Computed values

Formula  Space group  Method  Remark  Formation energy per atom [eV per atom]  experimental value
Ga2SiO5  Pnma  DFT-LDA  doubtful: it includes the strain energy of another functional's geometry  -2.55  -
LaNi12C6  R-3m  GGA-PBE  -  0.11  -
spinel tritin tetranitride  -  r²SCAN  doubtful: it includes the strain energy of another functional's geometry  0.00  -
Ge2BiSb3S8  C222  PET-MAD-S 1.6 (machine-learned potential)  -  -0.18  -
TaNbC2  R-3m  SCAN  doubtful: it includes the strain energy of another functional's geometry  -0.65  -
ε-gallium monotelluride  -  DFT-LDA  doubtful: it includes the strain energy of another functional's geometry  -0.29  GaTe (C2/m): formation enthalpy = -78.8 kJ/mol (298 K, calorimetry)
V2Nb3Ta2C7  R3m  r²SCAN  -  -0.64  -
Co6MoSi6  P6/mmm  r2SCAN+rVV10  -  -0.38  -
GaAl5P3As3  Cm  PET-MAD-S 1.6 (machine-learned potential)  -  -0.64  -
Hf2CoNiSi2  R3m  PET-OMat-S (machine-learned potential)  -  -0.71  -
MgMnS2  C2/m  GGA-PBE  -  -0.96  -
Cd4HgTe5  Imm2  PET-OMat-S (machine-learned potential)  -  -0.40  -
V2N  R-3m  r²SCAN  -  -0.96  V2N (P-31m): formation enthalpy = -264.5 kJ/mol (298 K)
TiMoRh3Co3  P4mm  SCAN  doubtful: it includes the strain energy of another functional's geometry  -0.26  -
B3NPAs  Cm  DFT-LDA  doubtful: it includes the strain energy of another functional's geometry  -0.16  -
Sc3AlN4  Pm-3m  GGA-PBE  -  -1.63  -